Simulation summary

Si3C (P3m1), N substituting for C, 1 in 9 by DFT (r2SCAN) => density of states within about 0.4 eV of the Fermi level 0.202 states/eV per atom
Al5Ga3As8 (P3m1), Sn_{Ga} defect (site 2 of 3), 1 out of 9 by DFT (PBE) => substitution energy 1.30 eV